Within SevenNet-0 (machine-learned potential), Cs2LiVI6 (space group P-3m1) (+3% uniaxial strain along [0001]) is found to have an energy relative to the unstrained cell of 2.371 meV/atom and a uniaxial stress, positive in tension of 0.637 GPa.